Computed values

1. La3Fe2B2N3 (I4/mmm, No. 139), (100) surface plane, 3.6 Å film: PBEsol+SOC calculated bandgap 0.00 eV
2. CaPt7Sb2P2 (I4/mmm, No. 139), lead on the antimony site (Pb_{Sb}), 1 in 4: HISS electronic density of states near the Fermi level (within about 0.4 eV) 0.287 states/eV per atom
3. Mo4STe7 (P1, No. 1), neutral molybdenum monovacancy (V_{Mo}) (site 2 of 4), 24-atom cell: r2SCAN+rVV10 calculated energy of the lowest unoccupied state relative to the highest occupied state 0.000 eV
4. Rh4NiAuGa2 (P4/mmm, No. 123), germanium on the gallium site (Ge_{Ga}) (next to 4 Ni and 8 Rh), 1 in 8: r2SCAN electronic density of states near the Fermi level (within about 0.4 eV) 0.773 states/eV per atom, spin polarisation in the vicinity of the Fermi level -17.11 %, total spin magnetic moment of the cell 8.705 μB, maximum atom-resolved spin moment 1.011 μB